## Li₂NbO₆Ru (Pc, no. 7)
HSE results
calculated band gap: 1.79 eV

## CuSc3O5 (P21/m)
r²SCAN results
volume: 11.5 Å³ per atom